DFT results

| compound | space group | system | functional | DOS within ~0.2 eV of EF [states/eV per atom] | strain energy [meV atom⁻¹] | mean biaxial stress (tension positive) [GPa] |
|---|---|---|---|---|---|---|
| TiSnSe₄ | C2/m, #12 | +2.4% equibiaxial strain in (100), other strain components zero | r²SCAN+D3(BJ) | 0.257 | 10.43 | 2.799 |